DFT results

Within r2SCAN+U, Tl$_3$Mn$_2$SnF$_9$ (P-3m1) is found to have a hole mass (in the ab plane) of 2.8 m_e and a hole mass (along c) of 13 m_e. Hf$_5$Co$_4$Rh (P4/mmm) was studied in r2SCAN, where its states at Fermi level with spin-orbit coupling equals 0.45 per eV per atom and its cohesive energy with spin-orbit coupling equals 5.90 eV/atom.